Simulation summary

With r²SCAN with HSE06 band edges, we obtain for Ta$_{3}$Co deposited on a-ZrO$_{2}$ (remark: a learned potential made the glass; doubtful) a Schottky barrier height for holes of 3.899 eV.
With r²SCAN+rVV10, we obtain for CuAu(101) on NiSi(210) (MnP structure) an ideal work of separation of 2.65 J m-2, a work of adhesion (limited to the metal's work of cohesion) of 2.65 J m-2, a contact angle of 28 ° and an equilibrium interfacial distance d$_{0}$ of 1.59 Å.
Calculations on Fm-3m TaC(100) on Fm-3m TiC(100) with r²SCAN+rVV10 yield an ideal work of separation of 4.38 J m-2, a minimum interfacial distance of 2.16 Å and a work function of the film minus that of the substrate of -0.89 eV.
With r2SCAN meta-GGA, we obtain for TaSi$_{2}$/Si(110), with interfacial Mg an interfacial energy of 1.50 J m-2.
With r²SCAN+rVV10, we obtain for the AgMg(110)/SnO$_{2}$(110) interface an equilibrium interfacial distance d$_{0}$ of 1.38 Å.
Calculations on NbSi$_{2}$/BAs(001) with r2SCAN meta-GGA yield an interfacial energy of 1.40 J m-2.
With r²SCAN with HSE06 band edges, we obtain for largely disordered Al$_{3}$Pb deposited on a-HfO$_{2}$, with 4.5 interfacial O atoms per nm² (remark: a learned potential made the glass; doubtful) a Schottky barrier height for holes of 4.363 eV.
With r²SCAN+rVV10 with HSE06 band edges, we obtain for the Fm-3m PbS(100)/I4/mmm Ca$_{4}$As$_{2}$O(001) heterojunction a valence band offset (film relative to the substrate) of 0.37 eV.